Calculated properties

With DFT (LDA), we obtain for CdPbSeTe (11-20) (space group R3m) (6.4 Å thin film) a mean nearest-neighbor separation of 2.719 Å, a slab thickness between the outermost nuclei of 5.159 Å and a minimum nearest-neighbour distance of 2.587 Å.